First-principles data

* Sr2FeO2Cl2 in I4/mmm, #139: r²SCAN volume per atom 18 Å3/atom
* RbZnAs in P-6m2: r²SCAN direction-averaged hole mass mh (harmonic mean) 0.182 m_e
* GaAlSb2 in R3m, #160, (0001) in-plane biaxial strain of -1.2%: WC volume per atom 28 Å3/atom
* NaICl2 in C2/c, #15, (001) in-plane biaxial strain of -1%: PBEsol lowest optical phonon frequency at Γ (imaginary shown as negative) 27.58 1/cm